Calculations on the reaction Ru(CO)5(g) + 2 Al(C2H5)3(g) → RuAl2(s) + 6 C2H4(g) + 5 CO(g) + 3 H2(g) with CCSD(T) with measured sublimation enthalpies and rev-vdW-DF2's formation energy of the solid yield a heat of reaction at 298 K (ΔH) of 4.35 eV.
With RPBE, we obtain for H diffusion along the Σ11 symmetric tilt grain boundary of fcc Ir with boundary plane (113) and tilt axis [1-10] (remark: the same calculation in r2SCAN missed its lab check) an excess energy of H on a substitutional site over the most favorable H configuration there of 0.82 eV and an interstitial hydrogen energy relative to the most stable hydrogen state there of 0.00 eV.
Calculations on a complex of Al at a substitutional site and Ge at a substitutional site in diamond (C) (energetically preferred configuration in each charge state) with DD-r²SCAN (remark: the pair may not be bound) yield a relaxation volume for q = -1, EF at the VBM of 20.8 Å3, a V_rel (q = -1, EF = CBM) of 20.0 Å3, a dΔE_f/dε for (001) in-plane biaxial strain (positive in tension), q = -1, εF = 0 at the VBM of -1089 meV/%, a strain derivative of the defect formation energy for uniaxial stress along [110] (tensile strain positive), charge state -1, EF at the VBM, minimum over defect orientations of -581 meV/% and a formation energy change per unit tensile strain under [110] uniaxial stress, highest value over orientations, q = -1, EF at the valence band maximum of -497 meV/%.
Calculations on a free-standing 0.42 nm thick (110) film of OsSi (Pm-3m) (2 atomic layers, 300 K, current along [1-10]) with r²SCAN (remark: not checked against measurements) yield a ballistic conductance per unit width at E − EF = -0.2 eV of 6.12 G₀/nm, a ballistic conductance per unit width at E − EF = -0.1 eV of 6.02 G₀/nm, a ballistic conductance per unit width at E − EF = +0.1 eV of 7.11 G₀/nm and a ballistic conductance per unit width at E − EF = +0.2 eV of 6.81 G₀/nm.
Calculations on a bilayer of GaSe-type GaInS2 (S-In-Ga-S from the bottom) on PtSe2 midway between AbC AbbA and AbC BccB stacking (sites labeled bottom to top, uppercase for anions and lowercase for cations, strained to the same lattice parameter) with HSE06-D3(BJ) on r²SCAN+rVV10 geometries (remark: not checked against measurements) yield a potential step ΔV (upper minus lower vacuum) of 473.5 mV.
Calculations on the band of the antisymmetric Si-O stretch of O bonded to two Si (one mode per cell) at the reacting site before the step O-H* + O-Si(nPr)Cl2* → (O)2Si(nPr)Cl* + HCl (earlier: Si(nPr)Cl3 binds at O-H and loses Cl as HCl) on amorphous SiO₂ with a surface OH density of 4.1 nm⁻² (simulation cell of 1.5 nm²) with GGA-PBEsol (remark: such values missed their lab check in r2SCAN+rVV10; one small patch, and a learned potential made the glass) yield a harmonic frequency ω of 1084 cm^-1.
With RPBE//r²SCAN+rVV10, we obtain for the reaction Sn(CF3COO)4* → Sn vacancy + Sn(CF3COO)4(g) at a top Sn atom (originally bonded to 5 O and 1 F) on SnO₂(110) (rutile, fluorinated, F coverage 9.3 nm⁻²) (cell area 1.29 nm²) (remark: not checked against measurements; a state may be metastable; sensitive to the slab's thickness) an etch product desorption energy of -0.28 eV.
Calculations on an O atom (bonded to 2 In, 1 Ga and 1 Zn; 3.45 Å from the defect) at an O vacancy with one H 2.6 Å away (charge -1; as H on metal; the missing O was bonded to 2 In and 2 Zn; the metals nearest to the vacant site are Zn at 1.6 Å, In at 1.9 Å, In at 2.1 Å, Zn at 2.5 Å and Zn at 3.5 Å) in amorphous In-Ga-Zn oxide (In:Ga:Zn = 2:1:1) with LAK on r²SCAN geometries (remark: such values missed their lab check; a learned potential made the glass; metals trap two of the electrons, and in HSE06 such forms are almost never as stable as charge +1) yield a ¹⁷O quadrupolar coupling constant C_Q of 1.38 MHz.
With rev-vdW-DF2, we obtain for H₂* → 2 H* on EtCp/Rh(211) at 2.2 EtCp nm⁻² (A = 1.78 nm²) (remark: this method missed its lab check on clean surfaces' barriers; the layer rearranges into a higher form than its reference, and a lower one may exist; the search may have missed a lower arrangement of the layer; it binds differently on the clean surface; the clean surface's cell may differ in width) a ΔETS relative to the clean surface (gas-phase reference for both) of 0.53 eV.
Calculations on a bilayer of GaSe-type In2SeTe (Se-In-In-Te from the bottom) midway between AbbA BaaB and AbbA CbbC stacking (sites labeled bottom to top, uppercase for anions and lowercase for cations) with HSE06-D3(BJ) on r²SCAN+rVV10 geometries (remark: not checked against measurements; sensitive to the layer spacing, which this method didn't relax) yield an energy relative to AbbA BaaB stacking of 25.57 meV per unit cell.
Calculations on an interstitial Pt atom in ordered Mg₀.₅Zn₀.₅O (Pmc2₁) (atomically ordered alloy) with r²SCAN (remark: this charge state isn't settled) yield a r_min(Pt–O), charge state q = +4 of 2.05 Å, a r_min(Pt–O), charge state q = +2 of 2.00 Å, a r_min(Pt–O), charge state q = +1 of 1.92 Å and a r_min(Pt–O), charge state q = 0 of 2.01 Å.
Calculations on a C atom (bonded to 3 H and N; one of 8 alike) of intact adsorbed Sn(NMe2)4 on hydroxylated (-111) surface of monoclinic ZrO₂ with 4.5 bridging OH groups per nm² (adsorbed at an areal density of 0.75/nm²) with PBEsol ΔSCF on r²SCAN+rVV10 geometries (remark: its lab check passed, but had no case like this; a bond of the surface opens) yield a C 1s core-level binding energy (CLBE, from the surface's pre-adsorption vacuum level, aligned to one measured peak) of 289.73 eV.
Calculations on wurtzite GaN co-doped with Li (4.17% of cation sites) and Hf (8.33% of cation sites) (zero stress, single Ga₄₂Hf₄Li₂N₄₈ SQS, lowest-energy unconstrained switching path found, 48 f.u. reversed) with GGA-PBEsol (remark: not checked against measurements) yield a ferroelectric switching energy barrier of 89.6 meV per formula unit.
With optB86b-vdW on r²SCAN geometries, we obtain for vacancy-mediated La diffusion in Ti₅Si₃ (P6₃/mcm) (Ti-site substitutional–vacancy pair, vacancy also on the Ti site) (remark: the same calculation in r2SCAN missed its lab check; an upper bound) an Ea for diffusion at constant cv of 2.39 eV.
Calculations on an F atom (bonded to C; one of 2 alike) of intact adsorbed CF3 on clean (001) face of TiSi₂ in the C54 structure (adsorbed at an areal density of 0.64/nm²) with r²SCAN+rVV10 (remark: the thin slab distorts; the surface is metastable, as it has a lower form) yield a fluorine–carbon bond length of 1.33 Å and a vertical distance above the highest heavy atom of the adsorbate-free surface of 2.9 Å.
Calculations on a top Al atom (originally bonded to 6 F) carrying 1 NH3 on six-coordinate site of α-AlF₃(01-12) (cell area 1.92 nm²) with r²SCAN+rVV10 (remark: a state may be metastable) yield a net Bader charge on the Al atom of 2.64 e, a total Bader charge of the ligands of 0.06 e, an outward relaxation of the Al atom of -0.08 Å, a bond length from the Al atom to its nearest bonded surface atom of 1.77 Å and a remaining back-bond count of the Al atom to the surface of 5.
Calculations on a Ga atom (bonded to 5 O at 1.84 to 2.18 Å) in amorphous indium gallium zinc oxide with an atomic ratio of In:Ga:Zn = 1:4:1 (defect-free, melt-quenched sample 3) with r²SCAN with semicore states (remark: such values missed their lab check; a learned potential made the glass) yield a ⁷¹Ga quadrupole coupling constant (C_Q) of 17.7 MHz.
Calculations on a surface Al atom (bonded to 7 Al, and to O and C of the adsorbate; 0.3 Å above the adsorbate-free surface's top heavy atom) beside reacted CO2 (split into O (on Al) and CO (on Al)) on clean Al(111) surface (adsorbed at an areal density of 0.91/nm²) with RPBE ΔSCF on r²SCAN+rVV10 geometries (remark: its lab check passed, but had no case like this; other products may be lower) yield an Al 2p3/2 core-level binding energy relative to EF (calibrated against one experimental peak) of 73.37 eV and an Al 2p3/2 core-level shift with respect to the substrate line of 0.73 eV.
With r²SCAN+rVV10//rev-vdW-DF2, we obtain for the splitting of surface-bound N₂H₄ into 2 surface-bound NH₂ fragments on the (0001) face of ruthenium already carrying 2.9 PF₃ per square nanometer (A = 1.02 nm²) (remark: the same calculation in rev-vdW-DF2 missed its lab check on clean surfaces' barriers) a reaction barrier measured from the adsorbed reactant of 0.55 eV, an activation energy of the reverse reaction from the separately adsorbed products of 2.16 eV and a ΔETS relative to the clean surface (gas-phase reference for both) of -0.12 eV.
With one-shot HSE06 on r²SCAN+rVV10 orbitals and geometries, we obtain for a free-standing (110) film of 6 cation layers cut from rutile (P42/mnm) GeO2 (2×1 cell, bare, doped with 2 N for O and 1 O vacancy per 36 Å² cell, dopants in the outermost cation layer) (remark: not checked against measurements; the k-mesh can miss a band edge) an ionisation energy at the face closer to the dopants of 7.67 eV, an ionization energy at the surface far from the dopants of 7.99 eV, an electron affinity of the surface near the dopants of 5.50 eV, an electron affinity χ on the far side of the film of 5.82 eV and a calculated band gap (counting any surface states) of 2.17 eV.
Calculations on fluorinated anatase TiO2(101), with 5.2 terminal F and 5.2 bridging F per nm², after adsorbing 1.7 HF per nm² (cell area 1.16 nm²) with r²SCAN+rVV10 (remark: a rebuilt layer, which a real surface needn't reach) yield an average Bader charge before modification on lifted surface O bonded to 2 added H of -1.18 e, a ⟨q_Bader⟩ after modification, lifted surface O bonded to 2 added H of -1.18 e, a ⟨d(O–Ti)⟩ before modification (unbroken back bonds, lifted surface O bound to 2 added H) of 1.966 Å and a final mean length of the O–Ti back bonds that survive modification, for surface O lifted and bonded to 2 added H of 2.119 Å.
With HSE06 on r²SCAN geometries, we obtain for an O atom (neighbours Ga at 1.81 Å (which has 4 O), Zn at 1.88 Å (4 O), In at 2.15 Å (5 O); 3.6 Å from the defect) at an O vacancy (charge 0; the missing O was bonded to 2 In and 1 Ga; nearest metals In at 1.7 Å, Ga at 1.8 Å, In at 2.6 Å, Zn at 3.7 Å and Ga at 3.8 Å) in amorphous indium gallium zinc oxide with an atomic ratio of In:Ga:Zn = 10:1:1 (remark: such values missed their lab check; a learned potential made the glass) a ¹⁷O quadrupolar coupling constant C_Q of 5.04 MHz and an EFG asymmetry parameter η of 0.39.
With DD-r²SCAN, we obtain for a complex of Hf substituting for Al and an Al-site vacancy in rhombohedral perovskite LaAlO₃ (energetically preferred configuration in each charge state) (remark: rough, as the host's stress is far from linear; not checked against measurements) a relaxation volume for q = -2, EF at the VBM of 23.5 Å3, a V_rel (q = -2, EF = CBM) of 26.2 Å3, a dΔE_f/dε for (001) in-plane biaxial strain (positive in tension), q = -2, εF = 0 at the VBM of -504 meV/%, a strain derivative of the defect formation energy for uniaxial stress along [100] (tensile strain positive), charge state -2, EF at the VBM, minimum over defect orientations of -131 meV/% and a formation energy change per unit tensile strain under [100] uniaxial stress, highest value over orientations, q = -2, EF at the valence band maximum of -111 meV/%.
With HSE06 on r²SCAN geometries, we obtain for a Zn atom (neighbours O at 1.97, 2.02 and 2.03 Å; H at 1.62 Å; nearest metal Zn at 2.72 Å; 1.62 Å from the defect) at an O vacancy with one H 2.8 Å away (charge -1; as H on metal; the missing O was bonded to 3 Ga; the metals nearest to the vacant site are Ga at 1.5 Å, Ga at 1.6 Å, Ga at 2.5 Å, Zn at 3.3 Å and Zn at 3.7 Å) in amorphous Ga-Zn oxide (Ga:Zn = 1:2) (remark: such values missed their lab check; a learned potential made the glass; metals trap two of the electrons, and in HSE06 such forms are almost never as stable as charge +1) a ⁶⁷Zn C_Q of 29.9 MHz and an EFG asymmetry parameter η of 0.64.
With harmonic transition-state theory on RPBE//rev-vdW-DF2, we obtain for the formation of HCO* and OH* from HCOOH* on molybdenum (321) precovered with C₆H₆ at an areal density of 1.2 × 10¹⁴ cm⁻² (A = 1.67 nm²) a log10 kf(200 °C) in s⁻¹ of 8.0, a log10 kf(300 °C) in s⁻¹ of 8.9, a log10 kf(400 °C) in s⁻¹ of 9.5 and a log10 kb (s⁻¹ per site, unit coverages) at 300 °C of -4.6.
With HSE06 on r²SCAN+rVV10 geometries, we obtain for tetragonal (P42/nmc) Hf₀.₅Zr₀.₅O₂ doped with Mg on 3.12% of the cation sites, with compensating vacancies on 1.56% and uncompensated vacancies on 1.56% of the O sites (σ = 0, single SQS configuration, Zr₁₆Hf₁₅MgO₆₂) (remark: not checked against measurements) a calculated band gap (counting any defect levels) of 2.25 eV.
Calculations on dissociation of bis(trimethylsilyl)amide from GeH₃(hmds) in the gas phase (hmds: bis(trimethylsilyl)amido) with PBE0-D3(BJ)//ωB97X-D3(BJ) (remark: not checked against measurements) yield a D_0 of 3.66 eV.
With r²SCAN, we obtain for an O atom (bonded to 3 Ga; 2.73 Å from the defect) at an O vacancy (charge 0; the missing O was bonded to 3 Ga; nearest metals Ga at 1.4 Å, Ga at 1.5 Å, Ga at 2.3 Å, Ga at 3.3 Å and Ga at 3.3 Å) in Ga₂O₃ with an amorphous structure (remark: not checked against measurements; a learned potential made the glass; with the core hole its sign may differ) an initial-state chemical shift of the O 1s binding energy from its mean in the defect-free film of 0.53 eV and an initial-state contribution to the O 1s binding energy shift, referenced to the same atom with no defect present of 0.14 eV.
With HSE06 on r²SCAN+rVV10 geometries, we obtain for P21/c ZrO₂ with 6.25% of the cations replaced by Nd, charge-balanced by O vacancies at 1.56% site concentration (epitaxial constraint: polar phase (111), biaxial strain 0%, orientation of lowest energy for this phase, 1 SQS, Zr₃₀Nd₂O₆₃) (remark: not checked against measurements; 4f levels left out) a highest occupied level relative to that of the polar Pca2_1 film, aligned at the anions of -0.15 eV and a conduction band minimum relative to that of the polar Pca21 film (aligned at the anions) of -0.15 eV.
Calculations on Pb on Se's site in free-standing monolayer 2H-MoSe2 with r²SCAN+rVV10 + spin-orbit coupling (remark: such values missed their lab check) yield a (−1/−2) CTL above the VBM of 1.96 eV, a (−1/−2) CTL below the CBM of -0.50 eV and a (-1/-2) charge transition level relative to the vacuum level of -3.52 eV.
With PBEsol on rescaled r²SCAN geometries, we obtain for a single S atom inserted into amorphous WN (not ZPE-corrected, lowest-energy site of one cell, surrounding W atoms at 2.33, 2.39, 2.46 and 2.68 Å) (remark: not checked against measurements; the glass itself settled at a site, which makes this unsure; a most stable site has a host atom moved to another place, and a lower one may have been missed; a learned potential made the glass) an energy change per atom on dissolving from triplet S₂ gas into the most stable site of -1.48 eV.
Calculations on H_i defect in amorphous In-Al-Zn oxide, cation ratio In:Al:Zn = 3:1:2 (Δμ = 0 relative to ½H₂, EF = CBM, sample 1 with 154 atoms) with r²SCAN (remark: a learned potential made the glass; not checked against measurements) yield a minimum formation energy among the sites for charge +1 of -1.16 eV and a formation energy at the most stable site in charge state -1 (hydride only at charge -1) of 0.95 eV.